Computed values

With LAK on r2SCAN geometries, we obtain for an O atom (bonded to 3 In and 1 Ga; 2.99 Å from the defect) (the lower in coupling of 2 such) at an O vacancy (charge 0; the missing O was bonded to 3 In and 1 Ga; nearest metals In at 1.9 Å, In at 2.1 Å, In at 2.4 Å, Ga at 2.4 Å and Ga at 3.7 Å) in amorphous In-Ga-Zn oxide (In:Ga:Zn = 3:2:1) (remark: such values missed their lab check; a learned potential made the glass; it may ionize in a larger cell) a ¹⁷O quadrupolar coupling constant C_Q of -1.96 MHz.